Simulation summary

| formula | symmetry | functional | remark | mixing enthalpy with respect to Cm In$_3$P$_2$As and Cm Al$_3$P$_2$As [meV per atom] |
|---|---|---|---|---|
| Al$_5$InP$_4$As$_2$ | Cm, No. 8 | r2SCAN+D3(BJ) | doubtful: it includes the strain energy of another functional's geometry | 18.64 |
| AlIn$_2$P$_2$As | Cm, No. 8 | LAK | doubtful: it includes the strain energy of another functional's geometry | 17.60 |